Computed values

gaseous SnF(OH)2⁺, singlet, cation of: fluorodihydroxotin by ωB97X-D3(BJ) -> Sn–F distance 1.863 Å, distance from central Sn to ligand O 1.875 Å, fluorine–tin–oxygen angle 119 °, O–Sn–O valence angle 121 °
gaseous SnF(NH2), name: amidofluorotin by ωB97X-D3(BJ) -> Sn–F distance 1.953 Å, Sn–N distance 1.998 Å, fluorine–tin–nitrogen angle 92 °
gaseous SnFI3, name: fluorotriiodotin by ωB97X-D3(BJ) -> Sn–F distance 1.910 Å, distance from central Sn to ligand I 2.603 Å, fluorine–tin–iodine angle 106 °, I–Sn–I valence angle 113 °
gaseous SnF2(NH2)2, name: diamidodifluorotin by ωB97X-D3(BJ) -> distance from central Sn to ligand F 1.913 Å, distance from central Sn to ligand N 1.982 Å, F–Sn–F valence angle 103 °, smallest F–Sn–N bond angle 105 °, largest angle subtended at Sn by F and N 115 °, N–Sn–N valence angle 114 °
gaseous SnFBr2⁻, singlet, anion of: dibromofluorotin by ωB97X-D3(BJ) -> Sn–F distance 1.986 Å, distance from central Sn to ligand Br 2.612 Å, Br–Sn–Br valence angle 97 °, bromine–tin–fluorine angle 95 °
gaseous SnF2Cl, name: chlorodifluorotin by ωB97X-D3(BJ) -> distance from central Sn to ligand F 1.913 Å, Sn–Cl distance 2.309 Å, chlorine–tin–fluorine angle 108 °, F–Sn–F valence angle 104 °
gaseous SnF4(C2H4), name: (ethylene)tetrafluorotin by ωB97X-D3(BJ) -> distance from central Sn to ligand F 1.896 Å, center-to-ligand d_min(Sn–C) 2.823 Å, longest centre–ligand distance r_max(Sn–C) 2.829 Å, smallest C2H4-Sn-F angle 76 degrees, largest C2H4-Sn-F angle 176 degrees, smallest ∠(F–Sn–F) 100 °
gaseous SnFCl3, name: trichlorofluorotin by ωB97X-D3(BJ) -> Sn–F distance 1.893 Å, distance from central Sn to ligand Cl 2.268 Å, Cl–Sn–Cl valence angle 111 °, smallest Cl–Sn–F bond angle 107 °, largest angle subtended at Sn by Cl and F 108 °
gaseous SnF, name: tin monofluoride by ωB97X-D3(BJ) -> Sn–F distance 1.950 Å
gaseous SnF2(OH), name: difluoro(hydroxo)tin by ωB97X-D3(BJ) -> distance from central Sn to ligand F 1.914 Å, Sn–O distance 1.955 Å, F–Sn–F valence angle 106 °, smallest F–Sn–O bond angle 105 °, largest angle subtended at Sn by F and O 106 °